Calculated properties

Compound; System; Functional; Remark; Result
amorphous InGaZnO4; "Zn atom (neighbours O at 1.95, 1.98 and 2.02 Å; nearest metal Ga at 2.79 Å; 3.61 Å from the defect) at an O vacancy (charge +1; the missing O was bonded to 2 Ga and 1 Zn; nearest metals Ga at 2.3 Å, Zn at 2.7 Å, Ga at 3.2 Å, Ga at 3.3 Å and Zn at 3.5 Å)"; LAK on r2SCAN geometries; "a learned potential made the glass; this form is never the stable one in HSE06"; "Ns↑ − Ns↓ in the atom's PAW sphere 0.045 electrons; p component of the local spin magnetization in the PAW sphere 0.049 electrons; d-orbital spin population in the atom's PAW sphere 0.008 electrons"
amorphous mixed oxide of indium, gallium and zinc in the atomic proportions 1:3:6; "Ga atom (neighbours O at 1.84, 1.86 and 1.86 Å; nearest metal Ga at 2.61 Å; 3.25 Å from the defect) with the most spin in its sphere at an O vacancy holding one H (charge 0; as H on metal; the missing O was bonded to 1 Ga and 3 Zn; nearest metals Zn at 1.5 Å, Ga at 2.1 Å, Zn at 2.6 Å, Zn at 3.1 Å and Ga at 3.2 Å)"; LAK on r2SCAN geometries; "a learned potential made the glass; this form is never the stable one in HSE06"; "Ns↑ − Ns↓ in the atom's PAW sphere 0.056 electrons; p component of the local spin magnetization in the PAW sphere 0.095 electrons; d-orbital spin population in the atom's PAW sphere 0.014 electrons"
amorphous mixed oxide of indium, gallium and zinc in the atomic proportions 1:2:1; "In atom (neighbours O at 2.08, 2.09, 2.15, 2.28 and 2.31 Å; H at 2.03 Å; nearest metal In at 3.05 Å; 2.03 Å from the defect) with the most spin in its sphere at an O vacancy holding two H (charge +1; as H2; the missing O was bonded to 2 In, 1 Ga and 1 Zn; nearest metals Zn at 2.3 Å, In at 2.3 Å, In at 2.5 Å, Ga at 2.5 Å and In at 3.3 Å)"; LAK on r2SCAN geometries; "a learned potential made the glass; this form is never the stable one in HSE06"; "Ns↑ − Ns↓ in the atom's PAW sphere 0.046 electrons; p component of the local spin magnetization in the PAW sphere 0.042 electrons; d-orbital spin population in the atom's PAW sphere 0.014 electrons"
a-InZnO (In:Zn = 1:3); "Zn atom (neighbours O at 1.96, 1.96, 2.14, 2.25 and 2.45 Å; H at 2.00 Å; nearest metal Zn at 2.74 Å; 2.0 Å from the defect) at interstitial H (charge 0; as H on metal; nearest metals Zn at 1.7 Å, Zn at 2.0 Å, Zn at 2.2 Å, Zn at 2.7 Å and Zn at 2.8 Å)"; HSE06 on r2SCAN geometries; "a learned potential made the glass; the structure isn't a minimum in HSE06; this form is never the stable one in HSE06"; "Ns↑ − Ns↓ in the atom's PAW sphere -0.006 electrons; p component of the local spin magnetization in the PAW sphere -0.001 electrons; d-orbital spin population in the atom's PAW sphere 0.014 electrons"
a-GaZnO (Ga:Zn = 1:2); "O atom (neighbours Ga at 1.85 Å (which has 3 O), Ga at 1.97 Å (6 O), Zn at 2.02 Å (4 O), Zn at 2.12 Å (4 O); 3.33 Å from the defect) at an O vacancy holding one H (charge 0; as H on metal; the missing O was bonded to 2 Ga and 1 Zn; nearest metals Zn at 1.9 Å, Ga at 2.0 Å, Ga at 2.0 Å, Zn at 2.5 Å and Ga at 3.3 Å)"; LAK on r2SCAN geometries; "a learned potential made the glass; it may ionize in a larger cell; this form is never the stable one in HSE06"; "Ns↑ − Ns↓ in the atom's PAW sphere 0.005 electrons; p component of the local spin magnetization in the PAW sphere 0.047 electrons"
a-GaZnO (Ga:Zn = 1:5); "O atom (neighbours Zn at 1.91 Å (which has 4 O), Zn at 1.92 Å (5 O), Zn at 1.96 Å (4 O), Zn at 2.22 Å (5 O); 2.51 Å from the defect) at interstitial H (charge 0; as H on metal; nearest metals Zn at 1.8 Å, Zn at 1.8 Å, Zn at 2.7 Å, Zn at 2.9 Å and Zn at 2.9 Å)"; HSE06 on r2SCAN geometries; "a learned potential made the glass; this form is never the stable one in HSE06"; "Ns↑ − Ns↓ in the atom's PAW sphere 0.003 electrons; p component of the local spin magnetization in the PAW sphere 0.084 electrons"
a-GaZnO (Ga:Zn = 1:1); "Zn atom (neighbours O at 1.92, 1.98, 1.99 and 2.05 Å; H at 1.79 Å; nearest metal Ga at 2.96 Å; 1.79 Å from the defect) at interstitial H (charge 0; as H on metal; nearest metals Zn at 1.8 Å, Zn at 1.9 Å, Zn at 2.2 Å, Zn at 2.6 Å and Zn at 2.8 Å)"; HSE06 on r2SCAN geometries; "a learned potential made the glass; the structure isn't a minimum in HSE06; this form is never the stable one in HSE06"; "Ns↑ − Ns↓ in the atom's PAW sphere -0.009 electrons; p component of the local spin magnetization in the PAW sphere 0.001 electrons; d-orbital spin population in the atom's PAW sphere 0.072 electrons"
amorphous Ga2O3; "Ga atom (neighbours O at 1.83, 1.91, 1.97, 1.98 and 1.98 Å; nearest metal Ga at 2.72 Å; 4.62 Å from the defect) at an O vacancy (charge +1; the missing O was bonded to 3 Ga; nearest metals Ga at 1.7 Å, Ga at 2.1 Å, Ga at 2.4 Å, Ga at 2.6 Å and Ga at 3.3 Å)"; r2SCAN; "a learned potential made the glass; this form is never the stable one in HSE06"; "Ns↑ − Ns↓ in the atom's PAW sphere 0.002 electrons; p component of the local spin magnetization in the PAW sphere 0.002 electrons; d-orbital spin population in the atom's PAW sphere 0.001 electrons"
amorphous In-Ga oxide (In:Ga = 1:1); "Ga atom (neighbours O at 1.83, 1.84 and 1.86 Å; nearest metal Ga at 3.09 Å; 1.74 Å from the defect) at an O vacancy (charge +1; the missing O was bonded to 1 In and 2 Ga; nearest metals Ga at 1.7 Å, In at 1.9 Å, Ga at 2.5 Å, Ga at 3.3 Å and In at 3.4 Å)"; LAK on r2SCAN geometries; "a learned potential made the glass; this form is never the stable one in HSE06"; "Ns↑ − Ns↓ in the atom's PAW sphere 0.042 electrons; p component of the local spin magnetization in the PAW sphere 0.072 electrons; d-orbital spin population in the atom's PAW sphere 0.012 electrons"
a-InGaO (In:Ga = 1:2); "In atom (neighbours O at 2.06, 2.10, 2.14, 2.15 and 2.16 Å; nearest metal Ga at 3.13 Å; 3.86 Å from the defect) at an O vacancy (charge +1; the missing O was bonded to 1 In and 2 Ga; nearest metals In at 2.1 Å, Ga at 2.3 Å, Ga at 2.4 Å, In at 3.1 Å and Ga at 3.5 Å)"; LAK on r2SCAN geometries; "a learned potential made the glass; this form is never the stable one in HSE06"; "Ns↑ − Ns↓ in the atom's PAW sphere 0.002 electrons; p component of the local spin magnetization in the PAW sphere 0.000 electrons; d-orbital spin population in the atom's PAW sphere 0.000 electrons"
a-InZnO (In:Zn = 1:2); "In atom (neighbours O at 2.13, 2.14, 2.16, 2.24, 2.28 and 2.29 Å; nearest metal Zn at 3.02 Å; 4.77 Å from the defect) at interstitial H (charge 0; as H on metal; nearest metals Zn at 1.7 Å, Zn at 1.8 Å, Zn at 2.5 Å, Zn at 3.1 Å and In at 3.3 Å)"; HSE06 on r2SCAN geometries; "a learned potential made the glass; the structure isn't a minimum in HSE06; this form is never the stable one in HSE06"; "Ns↑ − Ns↓ in the atom's PAW sphere -0.002 electrons; p component of the local spin magnetization in the PAW sphere -0.001 electrons; d-orbital spin population in the atom's PAW sphere 0.002 electrons"
amorphous mixed oxide of indium, gallium and zinc in the atomic proportions 5:1:6; "O atom (neighbours Zn at 1.98 Å (which has 4 O), Zn at 1.99 Å (5 O), Zn at 2.04 Å (4 O), In at 2.20 Å (5 O); 2.46 Å from the defect) at interstitial H (charge 0; as H on metal; nearest metals Zn at 1.7 Å, In at 2.5 Å, Zn at 3.1 Å, In at 3.1 Å and In at 3.3 Å)"; HSE06 on r2SCAN geometries; "a learned potential made the glass; the structure isn't a minimum in HSE06; this form is never the stable one in HSE06"; "Ns↑ − Ns↓ in the atom's PAW sphere 0.005 electrons; p component of the local spin magnetization in the PAW sphere 0.099 electrons"
a-GaZnO (Ga:Zn = 5:1); "O atom (neighbours Ga at 1.87 Å (which has 4 O), Ga at 1.88 Å (4 O), Zn at 2.01 Å (5 O); H at 2.16 Å; 2.16 Å from the defect) at interstitial H (charge 0; as H on metal; nearest metals Zn at 1.9 Å, Ga at 1.9 Å, Ga at 2.2 Å, Ga at 2.9 Å and Zn at 2.9 Å)"; HSE06 on r2SCAN geometries; "a learned potential made the glass; this form is never the stable one in HSE06"; "Ns↑ − Ns↓ in the atom's PAW sphere 0.003 electrons; p component of the local spin magnetization in the PAW sphere 0.079 electrons"
amorphous mixed oxide of indium, gallium and zinc in the atomic proportions 3:1:2; "H atom (neighbours Zn at 1.90 Å (which has 4 O), In at 2.08 Å (5 O), In at 2.44 Å (5 O); nearest O at 2.27 and 2.30 Å) with the most spin in its sphere at interstitial H (charge 0; as H on metal; nearest metals Zn at 1.9 Å, In at 2.1 Å, In at 2.4 Å, Zn at 2.8 Å and In at 3.3 Å)"; HSE06 on r2SCAN geometries; "a learned potential made the glass; the structure isn't a minimum in HSE06; this form is never the stable one in HSE06"; Ns↑ − Ns↓ in the atom's PAW sphere 0.233 electrons
amorphous mixed oxide of indium, gallium and zinc in the atomic proportions 2:3:1; "In atom (neighbours O at 2.10, 2.16, 2.20 and 2.32 Å; nearest metal Ga at 3.02 Å; 2.14 Å from the defect) with the most spin in its sphere at an O vacancy (charge +1; the missing O was bonded to 1 In, 1 Ga and 1 Zn; nearest metals Ga at 1.7 Å, Zn at 2.0 Å, In at 2.1 Å, In at 3.2 Å and Zn at 3.5 Å)"; r2SCAN; "a learned potential made the glass; this form is never the stable one in HSE06"; "Ns↑ − Ns↓ in the atom's PAW sphere 0.172 electrons; p component of the local spin magnetization in the PAW sphere 0.099 electrons; d-orbital spin population in the atom's PAW sphere 0.001 electrons"
amorphous mixed oxide of indium, gallium and zinc in the atomic proportions 3:2:1; "H atom (neighbours Zn at 1.68 Å (which has 4 O); nearest O at 2.27 and 2.62 Å) at interstitial H (charge 0; as H on metal; nearest metals Zn at 1.7 Å, Ga at 2.5 Å, In at 2.8 Å, Ga at 2.9 Å and In at 2.9 Å)"; LAK on r2SCAN geometries; "a learned potential made the glass; this form is never the stable one in HSE06"; Ns↑ − Ns↓ in the atom's PAW sphere 0.213 electrons
a-GaZnO (Ga:Zn = 2:1); "Ga atom (neighbours O at 1.82, 1.84 and 1.93 Å; H at 1.60 Å; nearest metal Ga at 2.71 Å; 1.6 Å from the defect) at an O vacancy holding one H (charge 0; as H on metal; the missing O was bonded to 3 Ga; nearest metals Ga at 1.6 Å, Ga at 2.1 Å, Ga at 2.1 Å, Zn at 3.4 Å and Ga at 3.5 Å)"; HSE06 on r2SCAN geometries; "a learned potential made the glass; this form is never the stable one in HSE06"; "Ns↑ − Ns↓ in the atom's PAW sphere 0.039 electrons; p component of the local spin magnetization in the PAW sphere 0.043 electrons; d-orbital spin population in the atom's PAW sphere 0.004 electrons"
amorphous mixed oxide of indium, gallium and zinc in the atomic proportions 1:1:2; "In atom (neighbours O at 2.09, 2.14, 2.14, 2.14, 2.27 and 2.59 Å; nearest metal In at 3.03 Å; 3.8 Å from the defect) at an O vacancy (charge +1; the missing O was bonded to 1 In, 1 Ga and 2 Zn; nearest metals Zn at 1.8 Å, Zn at 2.1 Å, In at 2.1 Å, Ga at 2.4 Å and Zn at 3.5 Å)"; HSE06 on r2SCAN geometries; "a learned potential made the glass; it may ionize in a larger cell; this form is never the stable one in HSE06"; "Ns↑ − Ns↓ in the atom's PAW sphere 0.003 electrons; p component of the local spin magnetization in the PAW sphere 0.000 electrons; d-orbital spin population in the atom's PAW sphere 0.000 electrons"
amorphous mixed oxide of indium, gallium and zinc in the atomic proportions 1:3:2; "O atom (neighbours Ga at 1.84 Å (which has 5 O), Zn at 1.93 Å (4 O), Zn at 1.96 Å (4 O); 2.49 Å from the defect) at interstitial H (charge 0; as H on metal; nearest metals Zn at 1.8 Å, Ga at 1.9 Å, Ga at 2.8 Å, Ga at 2.8 Å and Zn at 3.1 Å)"; LAK on r2SCAN geometries; "a learned potential made the glass; this form is never the stable one in HSE06"; "Ns↑ − Ns↓ in the atom's PAW sphere 0.002 electrons; p component of the local spin magnetization in the PAW sphere 0.115 electrons"
amorphous In-Ga-Zn oxide (In:Ga:Zn = 2:1:2); "O atom (neighbours Ga at 2.00 Å (which has 5 O), Zn at 2.15 Å (5 O), In at 2.16 Å (4 O), In at 2.44 Å (6 O); 3.36 Å from the defect) at an O vacancy (charge +1; the missing O was bonded to 3 In and 1 Zn; nearest metals In at 2.0 Å, Zn at 2.1 Å, In at 2.2 Å, In at 2.6 Å and Zn at 3.6 Å)"; LAK on r2SCAN geometries; "a learned potential made the glass; this form is never the stable one in HSE06"; "Ns↑ − Ns↓ in the atom's PAW sphere 0.004 electrons; p component of the local spin magnetization in the PAW sphere 0.044 electrons"
amorphous mixed oxide of indium, gallium and zinc in the atomic proportions 4:2:3; "In atom (neighbours O at 2.15, 2.15, 2.19, 2.23, 2.25 and 2.27 Å; nearest metal Zn at 3.03 Å; 4.32 Å from the defect) at an O vacancy (charge +1; the missing O was bonded to 1 In, 1 Ga and 1 Zn; nearest metals In at 1.5 Å, Zn at 2.1 Å, Zn at 2.8 Å, Ga at 3.2 Å and Ga at 3.4 Å)"; HSE06 on r2SCAN geometries; "a learned potential made the glass; this form is never the stable one in HSE06"; "Ns↑ − Ns↓ in the atom's PAW sphere 0.002 electrons; p component of the local spin magnetization in the PAW sphere 0.000 electrons; d-orbital spin population in the atom's PAW sphere 0.001 electrons"
a-InGaO (In:Ga = 1:5); "In atom (neighbours O at 2.04, 2.06, 2.10, 2.18 and 2.30 Å; nearest metal Ga at 3.25 Å; 5.19 Å from the defect) at an O vacancy (charge +1; the missing O was bonded to 1 In and 2 Ga; nearest metals Ga at 1.5 Å, Ga at 2.0 Å, In at 2.5 Å, Ga at 3.3 Å and Ga at 3.6 Å)"; LAK on r2SCAN geometries; "a learned potential made the glass; this form is never the stable one in HSE06"; "Ns↑ − Ns↓ in the atom's PAW sphere 0.005 electrons; p component of the local spin magnetization in the PAW sphere 0.003 electrons; d-orbital spin population in the atom's PAW sphere 0.000 electrons"
a-InZnO (In:Zn = 1:1); "Zn atom (neighbours O at 1.93, 1.99 and 1.99 Å; nearest metal Zn at 2.83 Å; 1.96 Å from the defect) at an O vacancy (charge +1; the missing O was bonded to 1 In and 2 Zn; nearest metals Zn at 1.7 Å, Zn at 2.0 Å, In at 2.4 Å, In at 3.4 Å and Zn at 3.6 Å)"; LAK on r2SCAN geometries; "a learned potential made the glass; the structure isn't a minimum in HSE06; it may ionize in a larger cell; this form is never the stable one in HSE06"; "Ns↑ − Ns↓ in the atom's PAW sphere 0.039 electrons; p component of the local spin magnetization in the PAW sphere 0.046 electrons; d-orbital spin population in the atom's PAW sphere 0.009 electrons"
amorphous mixed oxide of indium, gallium and zinc in the atomic proportions 2:1:1; "In atom (neighbours O at 2.12, 2.16, 2.20, 2.22, 2.23 and 2.30 Å; nearest metal Zn at 2.89 Å; 4.72 Å from the defect) at an O vacancy (charge +1; the missing O was bonded to 1 In, 2 Ga and 1 Zn; nearest metals Ga at 1.8 Å, Ga at 1.9 Å, In at 2.2 Å, Zn at 2.2 Å and In at 3.7 Å)"; LAK on r2SCAN geometries; "a learned potential made the glass; this form is never the stable one in HSE06"; "Ns↑ − Ns↓ in the atom's PAW sphere 0.002 electrons; p component of the local spin magnetization in the PAW sphere 0.001 electrons; d-orbital spin population in the atom's PAW sphere 0.000 electrons"
amorphous mixed oxide of indium, gallium and zinc in the atomic proportions 1:1:4; "In atom (neighbours O at 2.09, 2.11, 2.24, 2.34 and 2.49 Å; nearest metal Zn at 2.94 Å; 1.93 Å from the defect) with the most spin in its sphere at an O vacancy (charge +1; the missing O was bonded to 1 In, 1 Ga and 1 Zn; nearest metals In at 1.9 Å, Zn at 2.2 Å, Ga at 2.8 Å, Zn at 3.1 Å and Zn at 3.3 Å)"; LAK on r2SCAN geometries; "a learned potential made the glass; it may ionize in a larger cell; this form is never the stable one in HSE06"; "Ns↑ − Ns↓ in the atom's PAW sphere 0.131 electrons; p component of the local spin magnetization in the PAW sphere 0.058 electrons; d-orbital spin population in the atom's PAW sphere 0.002 electrons"
a-InZnO (In:Zn = 1:5); "Zn atom (neighbours O at 1.91, 1.96, 2.01 and 2.02 Å; nearest metal In at 2.86 Å; 4.79 Å from the defect) at an O vacancy (charge +1; the missing O was bonded to 4 Zn; nearest metals Zn at 1.8 Å, Zn at 2.1 Å, Zn at 2.3 Å, Zn at 2.6 Å and Zn at 3.6 Å)"; r2SCAN; "a learned potential made the glass; it may ionize in a larger cell; this form is never the stable one in HSE06"; "Ns↑ − Ns↓ in the atom's PAW sphere 0.004 electrons; p component of the local spin magnetization in the PAW sphere 0.003 electrons; d-orbital spin population in the atom's PAW sphere 0.002 electrons"
amorphous mixed oxide of indium, gallium and zinc in the atomic proportions 2:2:1; "Ga atom (neighbours O at 1.83, 1.93, 1.93, 2.00 and 2.09 Å; nearest metal In at 3.06 Å; 4.19 Å from the defect) at interstitial H (charge 0; as H on metal; nearest metals Zn at 1.7 Å, Ga at 1.9 Å, In at 2.9 Å, Ga at 3.1 Å and In at 3.1 Å)"; HSE06 on r2SCAN geometries; "a learned potential made the glass; the structure isn't a minimum in HSE06; this form is never the stable one in HSE06"; "Ns↑ − Ns↓ in the atom's PAW sphere -0.002 electrons; p component of the local spin magnetization in the PAW sphere -0.001 electrons; d-orbital spin population in the atom's PAW sphere 0.001 electrons"
amorphous mixed oxide of indium, gallium and zinc in the atomic proportions 4:1:1; "O atom (neighbours Ga at 1.87 Å (which has 3 O), Zn at 2.00 Å (4 O), Ga at 2.03 Å (5 O), In at 2.25 Å (5 O); 2.85 Å from the defect) at an O vacancy (charge +1; the missing O was bonded to 1 In, 1 Ga and 2 Zn; nearest metals Ga at 1.8 Å, In at 2.3 Å, Zn at 2.3 Å, Zn at 2.5 Å and Zn at 3.4 Å)"; r2SCAN; "a learned potential made the glass; it may ionize in a larger cell; this form is never the stable one in HSE06"; "Ns↑ − Ns↓ in the atom's PAW sphere 0.005 electrons; p component of the local spin magnetization in the PAW sphere 0.048 electrons"
amorphous In-Zn oxide (In:Zn = 2:1); "In atom (neighbours O at 2.09, 2.11, 2.16, 2.20 and 2.25 Å; nearest metal In at 3.20 Å; 3.62 Å from the defect) at an O vacancy holding one H (charge 0; as H on metal; the missing O was bonded to 3 In; nearest metals In at 2.0 Å, In at 2.0 Å, In at 2.7 Å, In at 3.4 Å and In at 3.5 Å)"; LAK on r2SCAN geometries; "a learned potential made the glass; it may ionize in a larger cell; this form is never the stable one in HSE06"; "Ns↑ − Ns↓ in the atom's PAW sphere 0.002 electrons; p component of the local spin magnetization in the PAW sphere 0.001 electrons; d-orbital spin population in the atom's PAW sphere 0.001 electrons"
amorphous mixed oxide of indium, gallium and zinc in the atomic proportions 3:1:1; "Ga atom (neighbours O at 1.83, 1.88, 2.03 and 2.14 Å; nearest metal In at 3.02 Å; 1.83 Å from the defect) at an O vacancy (charge +1; the missing O was bonded to 2 In and 1 Ga; nearest metals Ga at 1.8 Å, In at 2.0 Å, In at 2.9 Å, In at 3.3 Å and Zn at 3.3 Å)"; LAK on r2SCAN geometries; "a learned potential made the glass; this form is never the stable one in HSE06"; "Ns↑ − Ns↓ in the atom's PAW sphere 0.053 electrons; p component of the local spin magnetization in the PAW sphere 0.052 electrons; d-orbital spin population in the atom's PAW sphere 0.006 electrons"